First-principles data

formula, symmetry, system, method, remark, result
gaseous trifluoromethane (CHF3), -, "F atom (bonded to C; one of 3 alike), in the isolated-molecule limit", HSE06 ΔSCF on r²SCAN+rVV10 geometries, -, "F 1s core ionization energy (vacuum-level reference, calibrated using one measured peak) 694.57 eV; F 1s binding energy minus that of F bonded to H in gaseous HF 0.26 eV"
interstitial O at the asymmetric 53° grain boundary (12 -10 -2 3)/(-4 -6 10 13) in hcp Ru, -, "MLFF-screened site, rank 100 out of 161 counting from the most stable, areal solute concentration 0.77 atoms/nm²", PBEsol + Landauer transport, the same calculation in r2SCAN missed its lab check on pure metals' clean boundaries, excess specific resistance relative to the clean boundary 0.068 fΩ m²; resistance-area product 0.855 fΩ m²; average electron reflection probability on incidence from the (12 -10 -2 3) grain 54.0 %; average electron reflection probability on incidence from the (-4 -6 10 13) grain 60.9 %; areal Landauer conductance 0.6716 ×10¹⁵ S/m²
(0001)-oriented alpha-quartz SiO2 substrate with 9.7 geminal surface hydroxyls per nm², -, "ordered monolayer of the silanetriol C12H12O3Si (O-H* + R-Si(OH)3 → O-Si(OH)2R* + H2O, R = biphenyl-4-yl), grafting density 4.87 molecules/nm², 2 per simulation cell", rev-vdW-DF2, not checked against measurements; the silanes aren't cross-linked; includes a rearrangement of the surface, grafting energy per molecule from the vapour onto the ungrafted surface (favourable when negative) -0.83 eV; monolayer formation energy per unit area from the uncoated surface and the gas (negative if favourable) -4.1 eV/nm²
orthorhombic elemental iodine, "Immm, orthorhombic", "r²SCAN geometry, a < b < c setting", r²SCAN + SOC, "without dispersion, so weakly bound layers or chains may lie too far apart; the lattice has imaginary phonons at 295 K in one or more functionals", average carrier speed at the Fermi level 12.2 ×10⁵ m/s
"In2O3(111) (bixbyite, Ia-3, fluorinated surface, 3.4 F/nm²)", -, "reaction InH3* → In vacancy + InH3(g) at a top In atom (originally bonded to 3 O and 3 F), 1.78 nm² surface cell", HSE06-D3(BJ)//r²SCAN+rVV10, not checked against measurements; a state may be metastable, energy cost of releasing the etch product from the surface into the gas phase 2.84 eV
electron-induced heterolytic cleavage BOI → BO⁻ + I⁺ in the gas phase, -, -, B2GP-PLYP-D3(BJ)//ωB97X-D3(BJ), not checked against measurements, thermochemical onset at 0 K 11.41 eV
"bare CoSi2(111), ending in a Si-Co-Si trilayer", -, "O atom (bonded to C, and to Si of the surface; accepting an H bond from O) of intact adsorbed acetylacetone (enol), coverage 0.91 per nm²", r²SCAN+rVV10, -, length of the O–C bond 1.48 Å; O–Si bond length to the surface 1.70 Å; hydrogen-bond distance to the H of the donor O–H group 1.58 Å; perpendicular height above the outermost heavy atom of the adsorbate-free substrate 1.6 Å
LuNi4B, P6/mmm, "(10-11) top surface, current in that plane and perpendicular to [-12-10], single crystal with fully diffuse surfaces", r²SCAN + a Boltzmann size-effect model, not checked against measurements; its bulk resistivity comes from a calculation that missed its lab check, "ρ_film (5 nm, 295 K) 32.8 μΩ cm; ρ_film (10 nm, 295 K) 23.7 μΩ cm; ρ_film (20 nm, 295 K) 18.9 μΩ cm"
reaction MoF6(g) + 7 SiH2I2(g) → MoSi2(s) + 3/2 SiF4(g) + 7/2 SiI4(g) + 7 H2(g), -, -, CCSD(T) with measured sublimation enthalpies and rev-vdW-DF2's formation energy of the solid, -, ΔH_rxn(298 K) -11.17 eV
gaseous Hf(MeCp)2Me(OMe), -, name: methoxo(methyl)bis(methylcyclopentadienyl)hafnium, ωB97M-V//ωB97X-D3(BJ), -, energy of the optimised cation relative to the vertically ionised molecule -0.44 eV
monoclinic zirconium oxide, "P21/c, monoclinic", "substitutional C on the O site (CO), q = -1, S = 1/2, 4-fold coordinated O site with a mean Zr–O distance of 2.21 Å, approximate C1 symmetry", HSE06, this charge is never the stable one, total carbon spin population 0.70 electrons; total oxygen spin population 0.18 electrons; total zirconium spin population 0.13 electrons
B-decorated Σ3 (112)[1-10] coherent twin boundary of bcc Mo, -, "interstitial site, solute coverage 8.22 atoms/nm²", r²SCAN + Landauer transport, this method missed its lab check on pure metals' clean boundaries; may not be converged, excess specific resistance relative to the clean boundary 0.305 fΩ m²; resistance-area product 0.966 fΩ m²; mean electron reflection probability 53.7 %; areal Landauer conductance 0.5558 ×10¹⁵ S/m²
bare Cu(111), -, "reaction OctSH → C8H17S* + H* (by S-H scission; OctSH = 1-octanethiol), 1.48 nm² cell", optB88-vdW//r²SCAN+rVV10, not checked against measurements, "annealed-surface reaction energy, separated reactants to adsorbed products -1.88 eV"
"nitrogen-doped t-ZrO2 (P42/nmc), anion-site dopant fraction 3.12%, compensating oxygen-vacancy fraction 1.56% of O sites", -, "variable-cell relaxation to zero stress, Zr32O61N2 supercell", r2SCAN, the same calculation in r2SCAN+rVV10 missed its lab check, "direction-averaged clamped-strain static permittivity 50.0; smallest principal static relative permittivity, strain-clamped 19.7; intermediate principal static κ at fixed strain 63.3; highest principal static k value at fixed strain 67.1"
aluminium nitride, -, "O interstitial defect (O_i), charge -1, spin 1/2, about Cs symmetry, nucleus: N with 4 Al at 1.84 to 1.96 Å, 2.41 Å from the atom with the most spin", DD-PBE0 on HSE06 geometries, this charge is never the stable one, isotropic ¹⁴N hfcc 24.1 MHz; ¹⁴N anisotropic hyperfine constant b (A∥ = a + 2b) 5.72 MHz; C_Q(¹⁴N) 0.48 MHz; spin density integrated over the atom's Voronoi cell 0.108 electrons
InGaZnO4 quenched into the amorphous state at 270 K ps⁻¹, -, "O atom (bonded to 3 In and 1 Zn at 2.07 to 2.24 Å), non-defective cell, melt-quench realization 1", LAK on r²SCAN geometries, such values missed their lab check; a learned potential made the glass, C_Q (e²qQ/h) of ¹⁷O 3.42 MHz
gaseous NbMe5, -, name: pentamethylniobium, ωB97M-V//ωB97X-D3(BJ), -, Nb 4d character of the excess-electron orbital in the relaxed anion 88 %; H 1s character of the excess-electron orbital in the relaxed anion 9 %; rms radius of the added electron's orbital at the anion equilibrium geometry 1.5 Å
SiC, P63mc, "slip by 1/3[1-100] on (0001), 6H polytype, in the glide set, with 2×10²⁰ free electrons per cm³", PBEsol on r²SCAN geometries, not checked against measurements, "unstable stacking energy, atoms relaxed only perpendicular to the fault plane 2957 mJ/m²; γ-surface energy at the full slip vector, atoms relaxed only perpendicular to the slip plane -8.6 mJ/m²"
reaction SiCl* + H* → HCl* + Si* on Si-terminated MnP-type RhSi(011) (axes b < a < c), -, -, RPBE//rev-vdW-DF2, not checked against measurements, reaction energy with each species adsorbed separately 1.05 eV
single As-for-Ni substitution 0.1 Å under the mixed Ni–Si termination of NiSi(010), -, "b < a < c setting, As relaxes off-site", RPBE on rescaled rev-vdW-DF2 geometries, the same calculation in rev-vdW-DF2 missed its lab check on pure metals, "substitutional formation energy E_f (μ_As from gaseous AsH3 minus 3/2 H2, μ_Ni from ferromagnetic solid Ni) -0.09 eV; ΔE_seg (this site minus the equivalent site at 5.0 Å depth) -3.14 eV"
"fluorinated ZnO(10-10) in the wurtzite structure, 11.9×10¹⁴ F/cm²", -, "reaction Zn* + 2 F* + 2 Al(CH3)3(g) → Zn vacancy + Zn(CH3)2(g) + 2 AlF(CH3)2(g) at a top Zn atom (originally bonded to 4 F and 1 O), 1.34 nm² surface cell", r²SCAN+rVV10, "this method missed its lab check on which materials etch; the surface is metastable, as it has a lower form", energy of the overall reaction per atom removed 0.22 eV
surface reaction CH3OH_ads → CH3O_ads + H_ads on single-crystal Rh(211), -, -, harmonic transition-state theory on r²SCAN+rVV10//rev-vdW-DF2, the same calculation in rev-vdW-DF2 missed its lab check on barriers; the slab's lower magnetic state isn't used, "log10(k_f/s⁻¹) at 200 °C 9.0; log10(k_f/s⁻¹) at 300 °C 9.6; log10(k_f/s⁻¹) at 400 °C 10.1; log₁₀(k_−1/s⁻¹), reverse step, per site with θ = 1 for each reacting adsorbate, T = 300 °C 3.9; log10 of the probability of reaction per surface impingement from the gas at 300 °C 0.0"
BF2(NH3) → BF2 + NH3 (gas phase), -, -, ωB97M-V//ωB97X-D3(BJ), not checked against measurements, bond dissociation energy at 0 K 0.75 eV
r-TiO2 (rutile phase), -, "50% of the full epitaxial strain for a SnO2 substrate applied to a (001) film, I-4 symmetry, ideal rutile axes ordered a ≤ b", PBEsol, the same calculation in PBEsol on the r2SCAN+rVV10 structure missed its lab check, aa component of the electronic dielectric tensor 6.75; relative permittivity at optical frequencies for E ∥ b 6.75; c-axis electronic dielectric constant 8.56